Computed values

formula	case	method	remark	E$_T$,vert(0→-1) − E$_V$(Si$_{0.75}$Ge$_{0.25}$) [eV]	reorganization energy in the final charge state, q = 0 → -1 [eV]	E$_T$,vert(-1→0) − E$_V$(Si$_{0.75}$Ge$_{0.25}$) [eV]	reorganization energy in the final charge state, q = -1 → 0 [eV]	configuration coordinate displacement ΔQ for the 0/-1 transition [amu^½ Å]
V_Ge near the interface of HfO$_2$ over SiO$_2$ on Si$_{0.75}$Ge$_{0.25}$(001) biaxially strained to Si	d = 7.3 Å from interface 4 on the Si$_{0.75}$Ge$_{0.25}$ side, lower Si$_{0.75}$Ge$_{0.25}$ (001) face contacting SiO$_2$, 1×Ge + 3×Si coordination	HSE06 hybrid DFT	one site in one model; the defect moves or rebonds away from this site; not converged with the cell's size; this method missed its lab check	0.43	0.15	0.17	0.11	2.5
H_i near the SiO$_2$/Si$_{0.75}$Ge$_{0.25}$(110) interface, Si$_{0.75}$Ge$_{0.25}$ strained to Si	0.3 Å into the Si$_{0.75}$Ge$_{0.25}$ from interface 1, 2 Si neighbours at charge +1, 1 Si at charge -1	HSE06 hybrid DFT	one site in one model; a metastable level; its rebonding leaves an atom further out short of a bond; this method missed its lab check; includes rebonding	0.72	0.49	-0.06	0.29	2.7